Simulation summary

Crystal	Space group	System	Method	Remark	Result	measured
Mg$_3$Co$_9$Si$_{16}$O$_{39}$(CN)F$_9$	No. 1	-	r2SCAN+U+rVV10	the magnetic order is undecided	net spin moment 0.27 μB per atom	-
NaFeO$_2$	No. 159	-	r²SCAN	-	bulk modulus B$_0$ 41 GPa	-
CaBe(CO$_3$)$_2$	No. 20	-	r²SCAN	-	volumetric mass density 2.13 g/cm³; formation energy ΔE$_{cp}$ relative to the most competing phases 28 meV per atom; cohesive energy per atom 6.01 eV per atom	-
Fe$_6$H	No. 129	-	r²SCAN	-	largest atomic magnetic moment 2.79 μ_B; J$_s$ 2.52 T; unsigned degree of spin polarisation at E$_F$ 57 %; ferromagnetic stabilization energy relative to the lowest competing magnetic order 85 meV per magnetic atom	-
ThC	No. 12	-	r²SCAN	-	enthalpy of formation -0.38 eV per atom	ThC (Fm-3m): formation enthalpy -125.6 kJ/mol (298 K)
Hf2MnCo	P4/mmm	(102) surface	r²SCAN	-	specific surface energy 1.92 J m⁻²	-
AlTiTaN$_4$	No. 36	-	r²SCAN	-	net spin moment 0.00 μB per atom	-
HgZn4Se5	C2	-	a photovoltaic cell's simulation (drift-diffusion, with HSE06's gap and AMSET on r2SCAN's bands)	-	PV cell efficiency (lamp illumination) 27.5 %; fill factor (FF) under the lamp 78 %; I$_{sc}$ per watt of incident lamp light 449 mA/W; open-circuit voltage (V$_{OC}$) under the lamp 0.79 V	-
AgHf$_2$O$_3$(BO$_3$)	No. 11	-	r²SCAN	-	volumetric mass density 7.23 g/cm³; formation energy ΔE$_{cp}$ relative to the most competing phases 209 meV per atom; cohesive energy per atom 6.63 eV per atom	-
NiZrWN4	P-1	-	r²SCAN	-	volumetric mass density 7.64 g/cm³; cohesive energy per atom 6.06 eV per atom	-
Ti$_2$Co$_3$CuAl$_2$	No. 224	(1 1 0) slab	r²SCAN	-	specific surface energy 2.31 J m⁻²	-
GaP$_3$N$_6$	No. 43	-	r2SCAN+rVV10	-	volumetric mass density 3.80 g/cm³; formation energy ΔE$_{cp}$ relative to the most competing phases -39 meV per atom; cohesive energy per atom 4.80 eV per atom	-
BaZn$_4$O$_5$	No. 1	-	r²SCAN	-	calculated minimum vertical gap between the valence and conduction bands 0.44 eV	-
Al3O4(OH)	Cc	-	r²SCAN	-	volume per atom 8.1 Å³ per atom	-
V$_3$Mn$_3$RuGa	No. 166	-	r²SCAN	-	enthalpy of formation -0.27 eV per atom	-
Hf$_3$S$_5$	No. 166	-	r2SCAN+rVV10	-	enthalpy of formation -1.67 eV per atom	-
ZrNb2O7	Cm	-	r2SCAN+rVV10	-	net spin moment 0.00 μB per atom	-
HfMo$_3$O$_6$	No. 148	-	r²SCAN	-	largest atomic magnetic moment 0.69 μ_B; ferromagnetic stabilization energy relative to the lowest competing magnetic order -48 meV per magnetic atom	-
Al4GeC2	P-3m1	-	r²SCAN	-	volume per atom 13.7 Å³ per atom	-
VSiF$_7$	No. 15	-	r2SCAN+U+rVV10	-	enthalpy of formation -3.25 eV per atom	-
CaPt3P2F2	C2/m	-	r²SCAN	-	volume per atom 17.3 Å³ per atom	-
BaMn$_2$N$_2$	No. 11	-	r²SCAN	-	bulk modulus B$_0$ 92 GPa	-
YTiNi	No. 129	-	r²SCAN	-	volumetric mass density 5.59 g/cm³; cohesive energy per atom 4.79 eV per atom; DOS at E$_F$ 0.992 per eV per atom	-
Mn$_2$Ir$_3$Al$_2$	No. 139	-	r²SCAN	-	bulk modulus B$_0$ 190 GPa	-
VB$_2$O$_4$	No. 4	start: r²SCAN	DFT (r2SCAN)	-	starting DFT (r2SCAN) gap for G0W0 2.41 eV	-
NaCdBi	No. 62	-	r²SCAN	-	shear modulus μ 12 GPa; modulus of elasticity 32 GPa	-
MgS	No. 176	-	a fit to the RPA's screening (on r2SCAN's bands)	-	screening parameter 1.15 Å⁻¹	-
MnScAlO$_4$	No. 160	-	r2SCAN+U	-	largest atomic magnetic moment 3.98 μ_B; J$_s$ 0.00 T; ferromagnetic stabilization energy relative to the lowest competing magnetic order -112 meV per magnetic atom	-
Ba5Sc2Ru2O13	Cmcm	-	HSE	-	calculated electronic band gap 2.22 eV	-
Sb$_2$B$_3$N$_3$Te$_2$Br$_2$	No. 150	-	r2SCAN+rVV10	-	enthalpy of formation -0.88 eV per atom	-
CaAgCu$_2$Co$_2$Ge$_2$O$_{12}$	No. 48	-	r²SCAN	-	volumetric mass density 6.44 g/cm³; formation energy ΔE$_{cp}$ relative to the most competing phases 69 meV per atom; cohesive energy per atom 4.57 eV per atom	-
MgSiF$_6$	No. 148	-	r2SCAN+rVV10	-	net spin moment 0.00 μB per atom	-